First-principles data

Within r2SCAN+rVV10//rev-vdW-DF2, HCOO/Ir(211) with 1.6 acac nm⁻² preadsorbed (1.82 nm² cell, acac: acetylacetonate) (remark: the same calculation in rev-vdW-DF2 missed its lab check on clean surfaces; the layer rearranges into a lower form than its reference; the search may have missed a lower arrangement of the layer) is found to have an E_f [H₂O(g)/CH₄(g)/H₂(g) reference] of 0.50 eV.
Within optB88-vdW//rev-vdW-DF2, OH/Rh(111) with 1.3 acac nm⁻² preadsorbed (1.57 nm² cell, acac: acetylacetonate) (remark: the same calculation in rev-vdW-DF2 missed its lab check on clean surfaces) is found to have a formation energy relative to H₂O(g) and H₂(g) of -0.19 eV.